SrBiBO₄ in C2/m, #12; TM; electron effective mass: 0.90 m_e
strontium lanthanum cobalt nitride (SrLaCo₂N₂) in P4̄m2, #115; DFT-LDA; density of states within about 0.2 eV of the Fermi level: 0.512 states/eV per atom
indium aluminum telluride (InAlTe₃) in Cmc2₁, #36; DD-r2SCANH+SOC; calculated smallest direct gap: 1.377 eV
BSeF in Amm2, #38; mBJ (remark: doubtful); electron effective mass: 0.81 m_e
Er2ScInO in P4/mmm; DFT (PBEsol) (remark: doubtful); density of states within about 0.2 eV of the Fermi level: 2.161 states/eV per atom
lead cadmium telluride (Pb₃CdTe₄) in Pmmm, #47; r2SCAN+rVV10+SOC; volume: 32.4 Å³/atom
Cu2In4BiSbTe4 in C222; PET-MAD-S 1.6 (machine-learned potential) (remark: without LO-TO splitting); highest zone-center phonon: 178 cm-1
cobalt gold phosphide (CoAuP) in P4/nmm, #129; DFT (PBEsol); calculated band gap: 0.00 eV
iridium nickel silicide (Ir₃NiSi₂) in P4̄m2, #115; hybrid DFT (HSE06); elastic constant C33: 471.2 GPa; elastic constant C44: 56.31 GPa; Poisson's ratio (Hill average): 0.361; longitudinal speed of sound in a polycrystal: 5.116 km/s; transverse speed of sound in a polycrystal: 2.387 km/s; elastic Debye temperature: 331.6 K
GeSi₅ in I4̄m2, #119; SCAN0; calculated band gap: 1.87 eV
zinc-blende GaN in F4̄3m, #216, -1.5% axial strain in the [111] direction; GLLB-SC; calculated smallest direct gap: 2.915 eV [expt.: unstrained GaN (cubic, F-43m): band gap = 3.3 eV]
Ta₂WGeSi₅ in C2, #5; DFT (PBEsol); resistivity at 300 K: 35.8 μΩ cm
intermetallic TiTa₂ in I4/mmm, #139, lattice parameters set to TiV₂ values; DFT (PBEsol); calculated band gap: 0.00 eV
LaGe₂TaO₈ in I4̄m2, #119; DFT (PBEsol); volume: 12.6 Å³/atom
MgGa₂SeS₂Te in P1, #1; rMS-RPBEl; calculated band gap: 2.21 eV
Sc2HfN in Immm; DFT (r2SCAN); lattice constant a: 3.303 Å; lattice constant b: 4.379 Å; lattice constant c: 10.02 Å; density: 6.469 g/cm³; mean distance to the nearest neighbour: 2.217 Å
GaVO4 in Cmcm; DFT (PBEsol); bulk modulus: 104 GPa
lithium zirconium ruthenium antimonide (LiZrRuSb) in F4̄3m, #216; LDA (VWN); hole mass (harmonic mean over directions): 0.672 m_e
intermetallic NiMn in R3̄m, #166; r2SCAN+rVV10; magnetic moment: 2.02 μB/atom
intermetallic VIrAl₂ in P4/mmm, #123; DFT (r2SCAN); formation energy: -0.56 eV/atom
AgCuSb2S4 in I-42m; DFT (PBEsol); density of states within about 0.2 eV of the Fermi level: 0.267 states/eV per atom
ScInAl2N4 in R-3m, -1.2% biaxial strain in the (0001) plane; PBEsol on HSE06 bands + SOC (remark: doubtful); hole mobility at 300 K (mean over directions): 68.27 cm²/(V s); hole mobility at 300 K (normal to the strained plane): 107.2 cm²/(V s)
intermetallic K₃RbMg₄Bi₄ in I4mm, #107; hybrid DFT (HSE06); formation energy: -0.58 eV/atom
intermetallic BaMgPdCd in Cm, #8; hybrid DFT (HSE06); volume: 28.9 Å³/atom
RbLaSTe in R3m; DFT (r2SCAN); electron effective mass: 0.66 m_e
bismuth indium oxide (BiInO₃) in Pna2₁, #33; r2SCAN0; calculated band gap: 5.26 eV
ScGa2N3 in Imm2, on the lattice of ScIn2N3; DFT (r2SCAN); mean distance to the nearest neighbour: 2.103 Å; mean distance from the Ga site to its 4 nearest neighbours: 2.115 Å
HfO2 in P42/nmc, -3.6% biaxial strain in the (001) plane, other dimensions held; BEEF-vdW; energy relative to the unstrained cell: 59.38 meV/atom; mean in-plane stress, positive in tension: -24.60 GPa
intermetallic HfTi₂Fe₃Al₆ in Imm2, #44; DFT (r2SCAN); calculated band gap: 0.64 eV
barium gold phosphide (Ba₂AuP) in R3̄m, #166; DFT (PBEsol) (remark: without LO-TO splitting); highest zone-center phonon: 193 cm-1
intermetallic MoPt₅ in Cmmm, #65; DFT (PBEsol); formation energy: -0.22 eV/atom
BeAg2PbSe4 in I-4; AM05; volume: 24.8 Å³/atom